First-principles data

According to HSE06 ΔSCF on r2SCAN geometries, an O atom (of a hydroxyl; neighbours Ga at 1.85 Å (which has 4 O), Zn at 1.99 Å (4 O); H at 0.975 Å; 0.98 Å from the defect) at an O vacancy holding two H (charge +2; as one H on metal and a hydroxyl; the missing O was bonded to 1 In, 1 Ga and 2 Zn; nearest metals Ga at 1.8 Å, In at 2.1 Å, Zn at 2.4 Å, Zn at 2.5 Å and In at 3.5 Å) in amorphous InGaZnO4 cooled from the melt at 270 K/ps (remark: a learned potential made the glass; without the cell's charged background, about 0.2 eV higher per unit of positive charge) has a core-level O 1s binding-energy shift (relative to its element's mean in the defect-free film) of 2.04 eV.